LDA predicts that a neutral Ga-on-Al antisite defect (site 2 of 2) in InGaAl2Sb4 (indium gallium aluminum antimonide) (Amm2, orthorhombic) (32-atom cell, from the pure elements) (remark: doubtful: it includes the strain energy of another functional's geometry) has a defect formation energy of 0.1 eV. r2SCAN gives a neutral Al-on-Ca antisite (4-fold site) in Ca4ZnAl (P4/mmm) (24-atom cell, from the pure elements) a defect formation energy of 0.0 eV. HSE06 predicts that intermetallic Sc6IrAg5 (Cmmm, orthorhombic) (remark: doubtful: it includes the strain energy of another functional's geometry) has an E_form of -0.4 eV/atom. HSE06 gives the (100) surface plane of PbTe2 (lead telluride) (I4/mcm, tetragonal) (10.3 Å film) (remark: doubtful) a calculated lowest direct band-gap energy E_dir of 0.551 eV. HISS gives the (100) surface plane of ZrHgS2 (zirconium mercury sulfide) (C2/c, monoclinic) (6.2 Å film) an E_vac − E_CBM of 4.3 eV. r2SCAN predicts that a neutral H interstitial defect in Hg6SeTe5 (Pm, monoclinic) (24-atom cell, from the pure elements) (remark: doubtful) has a defect formation energy of 1.0 eV. PET-OMat-S (machine-learned potential) predicts that a substitutional Ag impurity at the Ga site in Pt5GaP (platinum gallium phosphide) (P4/mmm, tetragonal) (1 in 4) has a substitution energy E_sub of 1.7 eV. HSE06 gives intermetallic V5Al3(100) surface (I4/mmm, tetragonal) (5.5 Å film) (remark: doubtful: it includes the strain energy of another functional's geometry) a surface energy per unit area of 2.2 J/m2. LDA gives the (110) surface of NbMo (Pm-3m) (13.6 Å film) (remark: doubtful: it includes the strain energy of another functional's geometry) a surface energy per unit area of 3.0 J/m2. PBEsol gives anti-NiAs-type RhB(10-10) surface (5.8 Å film) a surface energy per unit area of 2.8 J/m2. LDA predicts that Cs2GeSe3 (C2/m, monoclinic) has a calculated widest band gap in the vicinity of the Fermi level of 1.603 eV and a calculated ε(lowest unoccupied) − ε(highest occupied) of 1.603 eV. r2SCAN predicts that a substitutional Hf impurity at the Ti site (next to 12 Nb and 2 Ti) in intermetallic Ti3Nb13 (Amm2, orthorhombic) (1 in 6) has a substitution energy E_sub of 0.1 eV. r2SCAN+SOC predicts that a neutral Al interstitial in Al3N2As (P3m1, trigonal) (48-atom cell, from the pure elements) (remark: doubtful: it includes the strain energy of another functional's geometry) has a defect formation energy of 2.9 eV. r2SCAN gives a neutral vacant Se site (site 2 of 6) in a sheet of PdZrWSe6 (palladium zirconium tungsten selenide) (27-atom cell, from the pure elements) a defect formation energy of 1.3 eV. r2SCAN predicts that Fe4CoPd2Ni (P4/mmm) has an electronic density of states near the Fermi level (within about 0.4 eV) of 0.712 states/eV per atom, a spin polarisation in the vicinity of the Fermi level of -65.14 % and a largest local magnetic moment (spin contribution) of 3.135 Bohr magnetons. PET-OMAD-S (machine-learned potential) gives InAl2As2Sb (Cm) a polycrystalline shear modulus in the Voigt-Reuss-Hill approximation of 28.63 GPa, a polycrystalline Young's modulus (Hill) of 73.42 GPa, a Poisson's ratio (Hill) of 0.282, a longitudinal sound velocity v_l (polycrystalline) of 4.529 km s⁻¹, a transverse elastic wave velocity in the polycrystal of 2.495 km s⁻¹ and an elastic-constant Debye temperature T_D of 277.7 K. PBEsol gives intermetallic CaY2Ag6 (P6/mmm, hexagonal) an electronic density of states near the Fermi level (within about 0.2 eV) of 0.604 states/eV per atom, a polycrystalline shear modulus in the Voigt-Reuss-Hill approximation of 21.97 GPa, a polycrystalline Young's modulus (Hill) of 59.60 GPa, an elastic tensor component C11 of 127.5 GPa, an elastic tensor component C12 of 92.62 GPa and an elastic tensor component C13 of 42.30 GPa. r2SCAN+SOC gives intermetallic WRh3(111) surface (Pm-3m, cubic) (11.0 Å film) an electronic density of states near the Fermi level (within about 0.2 eV) of 0.713 states/eV per atom. MACE-MPA-0 (machine-learned potential) predicts that P substituting for As in In2Ga5As2Sb5 (Imm2) (1 in 4) has a substitution energy E_sub of 0.0 eV. MACE-MPA-0+D3(BJ) (machine-learned potential) gives the (001) surface plane of LaTaO4 (lanthanum tantalum oxide) (I41/a, tetragonal) (11.5 Å film) a surface energy per unit area of 1.0 J/m2. LDA gives the (11-20) surface of AuSn2Sb (R-3m) (6.3 Å film) an electron work function of 4.4 eV. r2SCAN+D3(BJ) gives a neutral Se interstitial in SbSe (C2/m) (36-atom cell) (remark: doubtful: the result may have an error that comes from the set-up or the analysis) a maximum atomic displacement in the host lattice of 1.975 Å. SCAN predicts that MgAg2SiTe4 (I-42m) has a calculated lowest direct band-gap energy E_dir of 0.886 eV. SOGGA predicts that Sn2Si7C(11-20) surface (R3m, rhombohedral) (7.7 Å film) has an electronic density of states near the Fermi level (within about 0.2 eV) of 0.338 states/eV per atom.